Calculated properties

1. InGa2Al2Sb5 (space group R3m), (11-20) surface, 6.6 Å film: DFT (PBEsol) γ_surf 0.57 J/m2
2. greenockite (cadmium monosulfide), (10-10) facet, 14.6 Å film: PBE+D3(BJ) (remark: doubtful: it includes the strain energy of another functional's geometry) γ_surf 0.49 J/m2
3. nickel monohydride (space group No. 225), (110) facet, 15.8 Å film: DFT (PBE) γ_surf 1.57 J/m2
4. TaHfSi (space group No. 69), (110) facet, 8.9 Å film: DFT (PBE) γ_surf 2.38 J/m2
5. CrMo3N4 (space group No. 187), (11-20) facet, 7.0 Å film: r2SCAN meta-GGA (remark: doubtful) γ_surf 2.47 J/m2
6. cobalt monoboride (space group No. 62), (100) facet, 12.7 Å film: DFT (PBE) (remark: doubtful: it includes the strain energy of another functional's geometry) γ_surf 3.04 J/m2
7. titanium monoaluminide (space group No. 187), (11-20) facet, 10.0 Å film: r2SCAN meta-GGA (remark: doubtful: it includes the strain energy of another functional's geometry) γ_surf 1.56 J/m2
8. C40 tantalum disilicide, (0001) facet, 10.9 Å film: vdW-DF-cx (remark: doubtful: it includes the strain energy of another functional's geometry) γ_surf 2.76 J/m2
9. tetragonal rutile tin(IV) oxide, (100) facet, 7.2 Å film: DFT (PBE) γ_surf 1.08 J/m2
10. CuIr (space group No. 123), (110) facet, 7.5 Å film: MACE-MPA-0 (machine-learned potential) γ_surf 1.88 J/m2
11. NbPS (space group No. 71), (001) facet, 5.9 Å film: DFT-LDA (remark: doubtful: it includes the strain energy of another functional's geometry) γ_surf 1.69 J/m2
12. CuInSTe (space group R3m), (11-20) surface, 4.2 Å film: rSCAN (remark: doubtful: it includes the strain energy of another functional's geometry) γ_surf 0.23 J/m2
13. ordered Hf0.5Ti0.5N (space group No. 123), (110) facet, 4.3 Å film: MACE-MPA-0 (machine-learned potential) γ_surf 1.37 J/m2
14. tetragonal zirconium(IV) oxide, (100) facet, 9.1 Å film: DFT (PBE) γ_surf 1.33 J/m2; vs experimental value: ZrO2 (tetragonal, P42/nmc): mean surface energy 0.9 J/m² (nanostructure, surface enthalpy, nanocrystalline samples, area from XRD crystallite size, oxide melt solution calorimetry)
15. silicon(IV) oxide (space group No. 82), (110) facet, 18.8 Å film: MACE-MPA-0 (machine-learned potential) (remark: doubtful) γ_surf 1.56 J/m2; vs experimental value: SiO2 (phase not stated): mean surface energy 0.3 J/m²
16. TlSe-type indium(II) telluride, (100) facet, 12.9 Å film: r2SCAN meta-GGA (remark: doubtful: it includes the strain energy of another functional's geometry) γ_surf 0.16 J/m2
17. zinc monoxide, (10-10) facet, 11.2 Å film: SevenNet-l3i5 (machine-learned potential) γ_surf 0.85 J/m2
18. W3GeSi5 (space group No. 42), (100) facet, 6.8 Å film: DFT (PBEsol) γ_surf 2.42 J/m2
19. Ru3Pt (space group Imm2), (100) surface, 5.4 Å film: DFT (PBE) (remark: doubtful: it includes the strain energy of another functional's geometry) γ_surf 2.90 J/m2
20. AlIn2N3 (space group No. 44), (010) facet, 10.2 Å film: PET-OMat-S (machine-learned potential) γ_surf 1.49 J/m2
21. C14 Co2Ta (space group No. 194), (10-10) facet, 4.1 Å film: EAM (force field) γ_surf 2.33 J/m2
22. TaNbSe8 (space group P422), (100) surface, 11.8 Å film: r2SCAN meta-GGA (remark: doubtful: it includes the strain energy of another functional's geometry) γ_surf 0.11 J/m2
23. TlSbSn2O6 (space group No. 38), (010) facet, 8.6 Å film: DFT (PBEsol) γ_surf 0.66 J/m2
24. TiWC2 (space group No. 166), (10-10) facet, 5.2 Å film: MACE-MPA-0 (machine-learned potential) γ_surf 3.26 J/m2
25. AlBNAs (space group No. 160), (11-20) facet, 8.1 Å film: DFT (PBEsol) γ_surf 1.21 J/m2
26. zirconium sulfocarbide MAX phase, (11-20) facet, 8.5 Å film: r2SCAN meta-GGA (remark: doubtful: it includes the strain energy of another functional's geometry) γ_surf 2.37 J/m2
27. ordered Mg0.5Zn0.5O (space group No. 160), (11-20) facet, 9.8 Å film: DFT-LDA (remark: doubtful: it includes the strain energy of another functional's geometry) γ_surf 1.35 J/m2
28. Ba2IrO4 (space group I4/mmm), (001) surface, 13.1 Å film: r2SCAN meta-GGA (remark: doubtful: it includes the strain energy of another functional's geometry) γ_surf 0.44 J/m2
29. Nb2CN (space group No. 164), (11-20) facet, 10.5 Å film: DFT (PBEsol) γ_surf 3.33 J/m2
30. ordered Zr0.2Ti0.8N (space group No. 71), (001) facet, 7.6 Å film: PET-MAD-S 1.6 (machine-learned potential) γ_surf 3.03 J/m2
31. ZnIrHfCa (space group No. 216), (110) facet, 9.4 Å film: PET-MAD-S 1.6 (machine-learned potential) γ_surf 0.84 J/m2
32. PdPt (space group No. 12), (100) facet, 18.2 Å film: DFT (PBE) γ_surf 1.46 J/m2